At the DFT-LDA level, Ca2As5P (space group Cm) (remark: doubtful: it includes the strain energy of another functional's geometry) shows an energy of mixing from CaAs3 and CaP3 in the C2/m structure of 7.536 meV/atom.